Computed values

BaMo$_2$F$_8$ (Immm) was studied in r2SCAN+U and HSE06, where its position of the strongest infrared absorption band equals 513 cm-1, its infrared intensity I$_{IR}$ of the strongest IR-active phonon equals 960 km/mol, its total infrared absorption intensity equals 3069 km/mol and its maximum polar LO phonon wavenumber equals 622 cm-1.
Within r²SCAN, SrZn(SeO4)2 (R-3) is found to have a position of the strongest infrared absorption band of 853 cm-1, an infrared intensity I$_{IR}$ of the strongest IR-active phonon of 1906 km/mol, a total infrared absorption intensity of 5011 km/mol and a maximum polar LO phonon wavenumber of 915 cm-1.
Within r²SCAN, SrGa$_2$O$_4$ (P2$_1$/c) is found to have a position of the strongest infrared absorption band of 618 cm-1, an infrared intensity I$_{IR}$ of the strongest IR-active phonon of 281 km/mol, a total infrared absorption intensity of 3729 km/mol and a maximum polar LO phonon wavenumber of 804 cm-1.
Within r²SCAN, Ba$_3$ZnO$_4$ (R$\bar{3}$c) is found to have a position of the strongest infrared absorption band of 211 cm-1, an infrared intensity I$_{IR}$ of the strongest IR-active phonon of 1633 km/mol, a total infrared absorption intensity of 4873 km/mol and a maximum polar LO phonon wavenumber of 590 cm-1.